Simulation summary

adsorbate-free Cu(100), N atom (in C6H18N3Sn; bonded to 2 C and Sn; one of 2 alike) of reacted Sn(NMe2)4 (split into C6H18N3Sn (on Cu) and C2H6N (on Cu)), 0.99 nm⁻² coverage; r2SCAN+rVV10 (remark: other products may be lower); length of the shortest nitrogen–carbon bond 1.44 angstrom; d_max(N–C) 1.45 angstrom; bond length d(N-Sn) 2.06 angstrom; vertical distance above the highest heavy atom of the adsorbate-free surface 3.7 angstrom